First-principles data

Compound & Symmetry & Theory & Remark & Alloy formation enthalpy from the P4/mmm parent compounds Pb4STe3 and Pb4SSe3 [meV per atom] \\
\hline
Pb4 S1 Se1 Te2 & I4/mmm & MS1 & doubtful: it includes the strain energy of another functional's geometry & 9.461 \\